Calculated properties

At the SCAN level, InAl2P2Sb (I-4m2) (at 4 GPa) shows an average volume per atom of 23.6 A^3/atom.